| formula | system | theory | remark | result |
|---|---|---|---|---|
| (0001)-oriented beta-Si3N4 with surface concentrations of 6.0 NH2/nm2 and 6.0 NH/nm2 | reaction N-H* + SiMe2Cl2 → N-SiMe2Cl* + HCl (first ligand exchange), 1.50 nm² cell | transition-state theory on HSE06-D3(BJ)//r2SCAN+rVV10 with a ωB97M-V cluster correction | r2SCAN+rVV10 missed its lab check on barriers | log10 of the gas-surface reaction rate per available site (s⁻¹) at a reactant partial pressure of 1 Torr and 100 °C -4.1; log10 of the gas-surface reaction rate per available site (s⁻¹) at a reactant partial pressure of 1 Torr and 200 °C -3.4; log10 of the gas-surface reaction rate per available site (s⁻¹) at a reactant partial pressure of 1 Torr and 300 °C -2.8; log10 of the gas-surface reaction rate per available site (s⁻¹) at a reactant partial pressure of 1 Torr and 400 °C -2.5; log10 of the first-order rate constant in s⁻¹ for barrier crossing from the adsorbed state at 100 °C 2.2; log10 of the first-order rate constant in s⁻¹ for barrier crossing from the adsorbed state at 200 °C 4.2 |
| OH-terminated α-cristobalite SiO2(101) with 4.9 OH nm⁻² as single silanols | reaction O-Al(iBu)2* + H2O → O-Al(iBu)(OH)* + isobutane (co-reactant's ligand exchange; following O-H* + Al(iBu)3 → O-Al(iBu)2* + isobutane; the grafted Al is bonded to one O and one OH of the surface), 1.63 nm² cell | transition-state theory on RPBE//r2SCAN+rVV10 | r2SCAN+rVV10 missed its lab check on barriers | log10 of the gas-surface reaction rate per available site (s⁻¹) at a reactant partial pressure of 1 Torr and 200 °C 0.4; log10 of the gas-surface reaction rate per available site (s⁻¹) at a reactant partial pressure of 1 Torr and 300 °C 0.6; log10 of the gas-surface reaction rate per available site (s⁻¹) at a reactant partial pressure of 1 Torr and 400 °C 0.7; log10 of the first-order rate constant in s⁻¹ for barrier crossing from the adsorbed state at 100 °C 4.4; log10 of the first-order rate constant in s⁻¹ for barrier crossing from the adsorbed state at 200 °C 6.0; log10 of the first-order rate constant in s⁻¹ for barrier crossing from the adsorbed state at 300 °C 7.1 |
| otherwise H-saturated Si(001)(2×1) containing rebonded SB steps | reaction SiH3CH3(g) → SiH3* + CH3* (dissociative adsorption) at the two atoms of the upper terrace's last dimer (bare Si and bare Si), 4.73 nm² cell | transition-state theory on RPBE//r2SCAN+rVV10 | r2SCAN+rVV10 missed its lab check on barriers; a bare dimer is flat rather than buckled in some state | log10 of the rate in s⁻¹ per unoccupied site for gas-phase reactant at 1 Torr crossing the barrier at 400 °C -9.0; log10 of the rate in s⁻¹ per unoccupied site for gas-phase reactant at 1 Torr crossing the barrier at 600 °C -6.5; log10 of the rate in s⁻¹ per unoccupied site for gas-phase reactant at 1 Torr crossing the barrier at 800 °C -4.9; log10 of the rate in s⁻¹ per unoccupied site for gas-phase reactant at 1 Torr crossing the barrier at 1000 °C -3.7 |
| Ge(111) covered by 1 ML F (one per top Ge atom) | etch step (*Ge)3GeF + NH3(g) → (*Ge)3Ge(NH2) + HF(g) (NH3 replacing F), 1.25 nm² cell | transition-state theory on ωB97M-V//r2SCAN+rVV10 | r2SCAN+rVV10 missed its lab check on barriers; the products lie above the transition state; the saddle may be that of another motion | base-10 logarithm of the forward rate per unoccupied site in s⁻¹, from the gas at 1 Torr, 250 °C 3.4; base-10 logarithm of the forward rate per unoccupied site in s⁻¹, from the gas at 1 Torr, 600 °C 2.8; log10 of the unimolecular rate constant in s⁻¹ at 25 °C, intermediate to transition state 4.4; log10 of the unimolecular rate constant in s⁻¹ at 250 °C, intermediate to transition state 8.0; log10 of the unimolecular rate constant in s⁻¹ at 600 °C, intermediate to transition state 10.0 |
| hydroxylated monoclinic ZrO2 (001) with a bridging OH density of 7.5 nm⁻² | reaction O-AlMeCl* + H2O → O-AlCl(OH)* + CH4 (co-reactant's ligand exchange; following O-H* + AlMe2Cl → O-AlMeCl* + CH4; the grafted Al is bonded to two O and one OH of the surface), 1.07 nm² cell | transition-state theory on HSE06-D3(BJ)//r2SCAN+rVV10 | r2SCAN+rVV10 missed its lab check on barriers; a higher saddle may lie on the way; the barrier may be largely the molecule's release from another site | log10 of the gas-surface reaction rate per available site (s⁻¹) at a reactant partial pressure of 1 Torr and 200 °C 0.1; log10 of the gas-surface reaction rate per available site (s⁻¹) at a reactant partial pressure of 1 Torr and 300 °C 0.5; log10 of the gas-surface reaction rate per available site (s⁻¹) at a reactant partial pressure of 1 Torr and 400 °C 0.7; log10 of the first-order rate constant in s⁻¹ for barrier crossing from the adsorbed state at 100 °C -1.5; log10 of the first-order rate constant in s⁻¹ for barrier crossing from the adsorbed state at 200 °C 1.5; log10 of the first-order rate constant in s⁻¹ for barrier crossing from the adsorbed state at 300 °C 3.5 |
| hydroxylated monoclinic HfO2 (001) with a bridging OH density of 7.6 nm⁻² | reaction O-AlEt2* + H2O → O-AlEt(OH)* + C2H6 (co-reactant's ligand exchange; following O-H* + AlEt3 → O-AlEt2* + C2H6; the grafted Al is bonded to two O of the surface), 1.06 nm² cell | transition-state theory on rev-vdW-DF2//r2SCAN+rVV10 | r2SCAN+rVV10 missed its lab check on barriers; the barrier may be largely the molecule's release from another site | log10 of the gas-surface reaction rate per available site (s⁻¹) at a reactant partial pressure of 1 Torr and 200 °C 3.6; log10 of the gas-surface reaction rate per available site (s⁻¹) at a reactant partial pressure of 1 Torr and 300 °C 3.2; log10 of the gas-surface reaction rate per available site (s⁻¹) at a reactant partial pressure of 1 Torr and 400 °C 2.9; log10 of the first-order rate constant in s⁻¹ for barrier crossing from the adsorbed state at 100 °C 3.5; log10 of the first-order rate constant in s⁻¹ for barrier crossing from the adsorbed state at 200 °C 5.2; log10 of the first-order rate constant in s⁻¹ for barrier crossing from the adsorbed state at 300 °C 6.3 |
| bare InAs(110) | reaction H2Se(g) → SeH* + H* (dissociative adsorption; SeH goes to the In atom and H to the As atom) at two bonded surface atoms (bare In and bare As), 1.57 nm² cell | transition-state theory on RPBE//r2SCAN+rVV10 | r2SCAN+rVV10 missed its lab check on barriers | log10 of the rate in s⁻¹ per unoccupied site for gas-phase reactant at 1 Torr crossing the barrier at 400 °C -1.2; log10 of the rate in s⁻¹ per unoccupied site for gas-phase reactant at 1 Torr crossing the barrier at 550 °C -0.5; log10 of the rate in s⁻¹ per unoccupied site for gas-phase reactant at 1 Torr crossing the barrier at 700 °C 0.0; log₁₀ of the first-order rate constant for reaction from the adsorbed state, in s⁻¹, at 400 °C 7.9; log₁₀ of the first-order rate constant for reaction from the adsorbed state, in s⁻¹, at 550 °C 8.8 |
| fluorinated α-Al2O3(0001), θ(F) = 15.3 nm⁻² | ligand transfer F* + SiBr4 → Br* + SiFBr3, which hands Br to a top Al atom (originally bonded to 3 O and 3 F), 1.37 nm² cell | transition-state theory on rev-vdW-DF2//r2SCAN+rVV10 | r2SCAN+rVV10 missed its lab check on barriers; a higher saddle may lie on the way; a surface atom is also pulled from its site | base-10 logarithm of the forward rate per unoccupied site in s⁻¹, from the gas at 1 Torr, 150 °C -30.3; base-10 logarithm of the forward rate per unoccupied site in s⁻¹, from the gas at 1 Torr, 250 °C -24.2; base-10 logarithm of the forward rate per unoccupied site in s⁻¹, from the gas at 1 Torr, 350 °C -20.1; log10 of the first-order rate constant in s⁻¹ for reaction of the adsorbed reactant at 150 °C -21.3; log10 of the first-order rate constant in s⁻¹ for reaction of the adsorbed reactant at 250 °C -14.8; log10 of the first-order rate constant in s⁻¹ for reaction of the adsorbed reactant at 350 °C -10.3 |
| otherwise H-covered diamond(001)-2×1 | reaction NH3(g) → NH2* + H* (dissociative adsorption) at the two atoms of one dimer (bare C and bare C), 1.01 nm² cell | transition-state theory on ωB97M-V//r2SCAN+rVV10 | r2SCAN+rVV10 missed its lab check on barriers | log10 of the rate in s⁻¹ per unoccupied site for gas-phase reactant at 1 Torr crossing the barrier at 700 °C 0.2; log10 of the rate in s⁻¹ per unoccupied site for gas-phase reactant at 1 Torr crossing the barrier at 900 °C 0.7; log10 of the rate in s⁻¹ per unoccupied site for gas-phase reactant at 1 Torr crossing the barrier at 1100 °C 1.0 |
| fluorinated TiO2(anatase)(001), 4.7 nm⁻² terminal F | etch step HCl(g) → Cl (on 1 Ti) + H (on 1 O), with the surface's Ti-F formed (HCl splitting its H-Cl bond, starting over Ti and O), 1.28 nm² cell | transition-state theory on HSE06-D3(BJ)//r2SCAN+rVV10 | not checked against measurements | base-10 logarithm of the forward rate per unoccupied site in s⁻¹, from the gas at 1 Torr, 25 °C 3.0; base-10 logarithm of the forward rate per unoccupied site in s⁻¹, from the gas at 1 Torr, 250 °C 3.0; base-10 logarithm of the forward rate per unoccupied site in s⁻¹, from the gas at 1 Torr, 600 °C 3.2; log10 of the first-order rate constant in s⁻¹ for reaction of the adsorbed reactant at 25 °C 10.4 |
| 2×1-reconstructed 3C-SiC(001) surface, otherwise fully H-terminated | reaction SiCl2(g) + CH3* → CH2(SiHCl2)* (insertion in a surface bond) at a surface Si atom, a neighbouring Si bears H, 1.52 nm² cell | transition-state theory on rev-vdW-DF2//r2SCAN+rVV10 | not checked against measurements | log10 of the rate in s⁻¹ per unoccupied site for gas-phase reactant at 1 Torr crossing the barrier at 1100 °C -3.8; log10 of the rate in s⁻¹ per unoccupied site for gas-phase reactant at 1 Torr crossing the barrier at 1350 °C -2.8; log10 of the rate in s⁻¹ per unoccupied site for gas-phase reactant at 1 Torr crossing the barrier at 1600 °C -2.1 |